* NaZnSb [P63/mmc]: HSE06 hybrid DFT (remark: doubtful: it includes the strain energy of another functional's geometry) formation energy per atom -0.4 eV/atom